First-principles data

- MgHfCoGa in #216: DFT (r2SCAN) (remark: doubtful: a missing or small moment may come from starting with too little spin, or none) lowest optical phonon at the zone centre (negative if imaginary) 113.8 cm⁻¹
- Al2BAs2Sb in #44: DFT (r2SCAN) lowest optical phonon at the zone centre (negative if imaginary) 103.7 cm⁻¹, mean lattice thermal conductivity at 300 K 66.73 W/(m K), mean lattice thermal conductivity at 300 K with a single isotope of each element 68.95 W/(m K)